Simulation summary

## [Ga(C3H4N2)(H2O)5]³⁺ in aqueous solution, octahedral, singlet, ligand bound by 1 ring N, protonated at ring N; ligand, in any protonation state: imidazole
B3LYP-D4/C-PCM with 12 explicit outer waters results
d_av(Ga–N_ring): 2.006 Å
mean bond length ⟨Ga–O_w⟩: 2.017 Å
number of solute–outer water hydrogen bonds with the solute as donor: 11
number of hydrogen bonds accepted from outer-sphere water molecules: 0.00

## [Ga(C6H5N3)(OH)(H2O)4]²⁺ in aqueous solution, octahedral, singlet, ligand bound by 1 ring N, protonated at ring N; ligand, in any protonation state: benzotriazole
B3LYP-D4/C-PCM with 12 explicit outer waters results
d_av(Ga–N_ring): 2.086 Å
average Ga–O(hydroxide) bond length: 1.909 Å
mean bond length ⟨Ga–O_w⟩: 2.034 Å
number of solute–outer water hydrogen bonds with the solute as donor: 8
number of hydrogen bonds accepted from outer-sphere water molecules: 4

## [Ga(CHN4)(H2O)5]²⁺ in aqueous solution, octahedral, singlet, ligand bound by 1 ring N; ligand, in any protonation state: tetrazolate
B3LYP-D4/C-PCM with 12 explicit outer waters results
d_av(Ga–N_ring): 2.033 Å
mean bond length ⟨Ga–O_w⟩: 2.009 Å
number of solute–outer water hydrogen bonds with the solute as donor: 10
number of hydrogen bonds accepted from outer-sphere water molecules: 2

## [Ga(C5H5N)(H2O)5]³⁺ in aqueous solution, octahedral, singlet, ligand bound by 1 ring N; ligand, in any protonation state: pyridine
B3LYP-D4/C-PCM with 12 explicit outer waters results
d_av(Ga–N_ring): 2.065 Å
mean bond length ⟨Ga–O_w⟩: 2.004 Å
number of solute–outer water hydrogen bonds with the solute as donor: 10
number of hydrogen bonds accepted from outer-sphere water molecules: 1